Computed values

[HSE12s] ZrIr2Zn (space group P4/mmm), -1.5% biaxial strain parallel to (110): DOS within ~0.2 eV of EF = 0.134 states/eV per atom, ΔE vs. the undeformed cell = 9.299 meV atom⁻¹, mean in-plane stress σ∥ (positive = tensile) = -6.626 GPa
[r2SCAN+rVV10] LaNiAs (space group I41md): V/N = 20 Å³ per atom
[HSE06+BSE] ordered Sc0.25Ga0.25Al0.5N (space group P3m1): Eb^exc of the direct-exciton ground state = 0.352 eV, photon energy of the first optically allowed exciton resonance = 3.956 eV, refractive index at λ = 589 nm from the Bethe–Salpeter equation = 2.416
[PET-OMat-S (machine-learned potential)] ordered Ba0.25Sr0.75AuSb (space group C2/m): ΔEf = -0.9 eV/atom
[HSE06] L12 VPd3, +1.6% biaxial strain parallel to (111) (remark: not the ground state; doubtful): ΔE vs. the undeformed cell = -12.53 meV atom⁻¹
[CHGNet 0.3.0 (machine-learned potential)] RbNiBiF6 (space group P3): GH = 8.21 GPa, VRH Young's modulus = 20.43 GPa, elastic stiffness constant C11 = 33.56 GPa, elastic stiffness constant C12 = 11.39 GPa, elastic stiffness constant C13 = 7.02 GPa, elastic stiffness constant C33 = 14.23 GPa
[r2SCAN] Y4O (space group Pm-3m) (remark: without LO-TO splitting): highest Γ-point phonon frequency = 245 cm-1
[r2SCAN] Sc2AsSe (space group P4/mmm): ΔEf = -1.8 eV/atom
[MACE-MPA-0 (machine-learned potential)] B2AsN (space group P-4m2), +1.5% biaxial strain in (001), no Poisson relaxation (remark: doubtful: it relaxed to a cell whose proportions differ from the given one's by over 8%; without LO-TO splitting): highest Γ-point phonon frequency = 760 cm-1
[PBEsol] Sr2PtSe (space group R-3m) (remark: doubtful: two programs disagree under PBEsol): ΔEf = -1.2 eV/atom
[PET-OMAD-S (machine-learned potential)] SrZrAg2Zn2 (space group P-3m1): GH = 25.95 GPa, VRH Young's modulus = 67.85 GPa, elastic stiffness constant C11 = 130.9 GPa, elastic stiffness constant C12 = 57.90 GPa, elastic stiffness constant C13 = 28.19 GPa, elastic stiffness constant C33 = 72.99 GPa
[HSE06] NbCoNiSi2 (space group F222) (remark: doubtful): V/N = 13 Å³ per atom